First-principles data

According to r2SCANh, TlLaO2 (R-3m) has a magnetic moment per atom of 0.00 μ_B/atom.
At the r2SCAN+U level, monoclinic Mg6Ni3Mn2O12 (C2) shows a magnetic moment per atom of 0.26 μ_B/atom.
According to r2SCAN+rVV10, rhombohedral CaSnTe2 (R-3m) has a magnetic moment per atom of 0.00 μ_B/atom.
According to r²SCAN, trigonal Mg15Ti2O14NF4 (P-3m1) has a magnetic moment per atom of 0.00 μ_B/atom.
At the r2SCAN+rVV10 level, trigonal Cs6Ba2Pd (P-3m1) (remark: the magnetic order is undecided) shows a magnetic moment per atom of 0.07 μ_B/atom.
At the r2SCAN+U level, orthorhombic NiPdO2 (Pmna) shows a magnetic moment per atom of 0.00 μ_B/atom.
At the r2SCAN+rVV10 level, triclinic Rb12Th6Se19 (P-1) shows a magnetic moment per atom of 0.00 μ_B/atom.
According to r²SCAN, Mn2Co4AlSi (R-3m) has a magnetic moment per atom of 1.13 μ_B/atom.
According to r²SCAN, rhombohedral Co5Be3GeSi (R3m) has a magnetic moment per atom of 0.00 μ_B/atom.
At the r2SCAN+rVV10 level, monoclinic Cs3GeTe3 (C2/c) shows a magnetic moment per atom of 0.00 μ_B/atom.
At the r2SCAN+U level, cubic CsTlNi2Mo3O12 (P213) (remark: the magnetic order is undecided) shows a magnetic moment per atom of 0.00 μ_B/atom.
According to r2SCAN+rVV10, tetragonal InBP2 (I-42d) has a magnetic moment per atom of 0.00 μ_B/atom.
At the r²SCAN level, cubic PF3 (P213) shows a magnetic moment per atom of 0.00 μ_B/atom.
At the r²SCAN level, trigonal MgZn2Se2S (P3m1) shows a magnetic moment per atom of 0.00 μ_B/atom.
According to r²SCAN, orthorhombic LiO3 (Imm2) has a magnetic moment per atom of 0.00 μ_B/atom.
According to r2SCAN+rVV10, triclinic In2Te4S (P-1) has a magnetic moment per atom of 0.00 μ_B/atom.